Computed values

GW (G0W0@PBE) run on YScGa4N6 in Cm, no. 8, biaxially strained by +1.6% in the (100) plane finished: calculated band gap = 3.53 eV